First-principles data

Formula; Method; Remark; Energy of the substitutional Ir above the most stable state of Ir there [eV]; Energy of the pair of substitutional Ir and a vacancy on Rh sites above the most stable state of Ir there [eV]
bulk diffusion of Ir in fcc Rh; RPBE; the same calculation in r2SCAN missed its lab check; 0.00; 1.67